{"compound": "unpassivated β-Si₃N₄ (0001) surface", "system": "etch step CHF3(g) → CHF (on 1 N) + 2 F (each on 1 Si), with the surface's Si-N parted, and Si-N and Si-N formed (CHF3 breaking its C-F bond), periodic slab with a lateral area of 1.50 nm²", "method": "rev-vdW-DF2//r2SCAN+rVV10", "remark": "not checked against measurements; the surface is metastable, as it has a lower form", "activation energy Ea referenced to the path's starting point [eV]": 0.14, "transition state energy ETS referenced to the free reactants [eV]": -0.61, "back-reaction barrier [eV]": 4.77}